Relaxed structures from a DFT study of Y on Hf's site next to interstitial H in HfZrO4 (Pc); polar orthorhombic phase, Hf and Zr in alternate (001) planes

They can include metastable forms, forms that only their symmetry keeps from distorting, and reference structures, such as a clean host or a free molecule. Many lattices were held, and may come from another functional. Learned potentials proposed many of the starting structures, and made any amorphous part.

A supercell with the defect (1 H, 23 Hf, 96 O, 1 Y and 24 Zr atoms, charge +1, net moment 1 μB), relaxed in HSE06:
145
Lattice="-5.2731 -10.1022 5.0861 -5.25 5.0511 -10.1482 5.2808 -5.0511 -10.1641" pbc="T T T"
Zr -0.137 -1.218 -17.747
O -1.355 -4.81 -16.494
O -1.383 0.188 -16.462
O -0.698 -2.187 -15.928
Hf -2.414 -6.056 -15.224
Hf 0.227 -3.864 -15.229
Hf -2.433 -1.171 -15.218
O -3.828 -5.181 -13.951
O -1.187 -4.882 -13.96
O -3.816 -0.179 -13.965
O -1.187 0.181 -13.951
O -2.081 -7.266 -13.467
O -4.562 -2.861 -13.41
O 0.715 -2.875 -13.427
O -1.92 -2.173 -13.417
O -4.355 -7.786 -13.333
Zr -0.132 -6.217 -12.652
Zr -5.443 -6.115 -12.65
Zr 2.482 -3.877 -12.694
Zr -0.136 -1.178 -12.688
Zr -2.777 1.181 -12.68
Zr -2.738 -9.024 -12.61
Zr -2.781 -3.827 -12.647
O 3.78 -4.96 -11.457
O -4.033 -10.29 -11.391
O -1.373 -9.958 -11.388
O -4.039 -5.217 -11.382
O 1.19 -5.23 -11.415
O -1.419 -4.881 -11.411
O -4.027 -0.189 -11.407
O -1.383 0.19 -11.407
O -0.733 -7.271 -10.903
O -5.966 -7.246 -10.892
O 1.941 -2.862 -10.875
O -5.976 -2.197 -10.865
O -0.712 -2.2 -10.883
O -3.319 -7.948 -10.792
O -3.344 -2.846 -10.85
O -3.334 2.166 -10.846
Hf 0.194 -8.937 -10.152
Hf -2.443 -11.3 -10.125
Hf -5.08 -8.924 -10.127
Hf 2.807 -6.261 -10.137
Hf -2.451 -6.237 -10.132
Hf -5.067 -3.851 -10.118
Hf 0.19 -3.861 -10.141
Hf -2.43 -1.161 -10.142
Hf -5.073 1.162 -10.133
O -3.832 -10.289 -8.877
O -1.205 -9.916 -8.896
O -3.824 -5.229 -8.874
O 1.423 -5.248 -8.896
O -6.461 -4.886 -8.893
O -1.188 -4.866 -8.889
O -3.819 -0.196 -8.878
O -6.452 0.151 -8.876
O -1.182 0.179 -8.892
O 4.009 -4.95 -8.822
O -1.92 -12.294 -8.366
O 0.704 -7.928 -8.354
O 3.351 -7.281 -8.359
O 0.754 -2.862 -8.362
O -1.908 -2.185 -8.355
O -4.57 -7.919 -8.324
O -7.192 -7.228 -8.344
O -1.92 -7.213 -8.33
O -4.556 -2.877 -8.32
O -7.176 -2.202 -8.337
O -4.555 2.157 -8.332
Zr -8.04 -3.945 -7.731
Zr -0.164 -11.28 -7.634
Zr -2.783 -8.908 -7.616
Zr 2.476 -8.923 -7.633
Zr -5.408 -6.24 -7.586
Zr -0.149 -6.229 -7.609
Zr -2.77 -3.867 -7.604
Zr 2.494 -3.896 -7.624
Zr -5.409 -1.192 -7.584
Zr -0.138 -1.186 -7.616
Zr -2.775 1.175 -7.614
O -9.227 -5.292 -6.394
O -4.022 -10.285 -6.332
O 1.264 -10.31 -6.332
O -1.389 -9.846 -6.346
O -4.033 -5.23 -6.326
O 1.238 -5.234 -6.342
O -1.4 -4.859 -6.334
O -6.675 -4.806 -6.311
O -4.025 -0.186 -6.324
O -1.398 0.181 -6.337
O -0.727 -12.178 -5.879
O -3.356 -7.896 -5.793
O 1.915 -7.912 -5.8
O -5.989 -7.229 -5.783
O -0.708 -7.215 -5.774
O -8.479 -2.856 -5.774
O -3.354 -2.85 -5.788
O 1.917 -2.86 -5.82
O -0.714 -2.198 -5.801
O -3.352 2.192 -5.795
O -5.99 -2.149 -5.721
H -7.775 -3.402 -5.386
Y 0.078 -14.001 -5.09
Hf -2.426 -11.259 -5.099
Hf -5.074 -8.926 -5.074
Hf 0.181 -8.897 -5.084
Hf -7.731 -6.241 -5.064
Hf -2.449 -6.22 -5.069
Hf -5.057 -3.861 -5.062
Hf 0.183 -3.878 -5.075
Hf -2.44 -1.175 -5.068
O -3.82 -10.286 -3.814
O -1.22 -9.886 -3.816
O -9.077 -5.252 -3.752
O -3.836 -5.215 -3.81
O -6.468 -4.861 -3.797
O -1.2 -4.866 -3.814
O -3.832 -0.185 -3.802
O -1.195 0.172 -3.813
O -1.793 -12.344 -3.331
O -4.566 -7.926 -3.27
O -7.193 -7.231 -3.252
O -1.947 -7.209 -3.258
O 0.702 -2.882 -3.271
O -1.946 -2.197 -3.28
O -4.62 -2.865 -3.243
Zr -2.81 -8.899 -2.533
Zr -5.419 -6.248 -2.526
Zr -0.163 -6.224 -2.534
Zr -2.79 -3.874 -2.525
Zr -0.163 -1.207 -2.525
O -4.047 -10.281 -1.277
O -1.422 -9.913 -1.258
O -4.045 -5.244 -1.253
O -1.418 -4.867 -1.253
O -3.36 -7.919 -0.696
O -5.989 -7.258 -0.707
O -3.373 -2.863 -0.721
O -0.718 -2.21 -0.705
Hf -2.456 -11.313 -0.011
Hf -5.104 -8.942 0
Hf -2.45 -6.237 0.012
O -3.854 -10.314 1.206
O -3.84 -5.235 1.262
O -4.556 -7.95 1.845
